Computed values

At the DFT (PBEsol) level, BaNiGe2 (space group R-3m) shows an elastic Debye temperature of 284.8 K. According to MACE-MPA-0 (machine-learned potential), LaPd2ZnHg (space group #22) has an elastic Debye temperature of 150.2 K.